Calculated properties

Sc6Sn2O in Fm-3m, No. 225 by mBEEF => DOS within ~0.2 eV of E_F 1.264 states/eV per atom
YAuZnAl2 in I4mm, No. 107, fixed YCuZnAl2 cell by r2SCAN => DOS within ~0.2 eV of E_F 0.325 states/eV per atom, direction-averaged ω_p 5.697 eV, free-carrier plasma energy in the ab plane 5.813 eV, Drude ħω_p (c-axis component) 5.456 eV, direction-averaged resistivity scaling figure of merit (ρ_0λ) 12.84 10⁻¹⁶ Ω m², ρλ perpendicular to the c-axis 12.30 10⁻¹⁶ Ω m²
Zr2Zn2GaSn in P-6m2, No. 187, fixed Zr2Zn2GaAl cell by r2SCAN => DOS within ~0.2 eV of E_F 0.263 states/eV per atom, direction-averaged ω_p 4.096 eV, free-carrier plasma energy in the ab plane 2.321 eV, Drude ħω_p (c-axis component) 6.290 eV, direction-averaged resistivity scaling figure of merit (ρ_0λ) 19.51 10⁻¹⁶ Ω m², ρλ perpendicular to the c-axis 50.87 10⁻¹⁶ Ω m²
beta-NiMn, ε_[001] = +1.5%, uniaxial by BLYP => DOS within ~0.2 eV of E_F 0.772 states/eV per atom, mean Fermi velocity ⟨v_F⟩ 3.305 10⁵ m/s, spin polarisation near the Fermi level -63.71 %, max. atomic spin moment m_s 3.534 μ_B, elastic strain energy -0.185 meV/atom, uniaxial stress (tension positive) -0.039 GPa
ZrPdAgSn in F-43m, No. 216 by r2SCAN => DOS within ~0.2 eV of E_F 0.355 states/eV per atom, mean Fermi velocity ⟨v_F⟩ 6.565 10⁵ m/s
LaCu3Al2 in P6/mmm, No. 191 by r2SCAN (remark: doubtful) => DOS within ~0.2 eV of E_F 0.421 states/eV per atom
WNbMo3 in R3m, No. 160 by rev-vdW-DF2 => DOS within ~0.2 eV of E_F 0.449 states/eV per atom
TiTa2C2 in Immm by PBEsol => DOS within ~0.2 eV of E_F 0.473 states/eV per atom, Voigt–Reuss–Hill shear modulus 127.2 GPa, isotropic Young's modulus in the Voigt–Reuss–Hill (VRH) scheme 322.7 GPa, direction-averaged ω_p 4.463 eV, direction-averaged resistivity scaling figure of merit (ρ_0λ) 12.27 10⁻¹⁶ Ω m², Poisson's ratio from the Hill-averaged bulk and shear moduli 0.268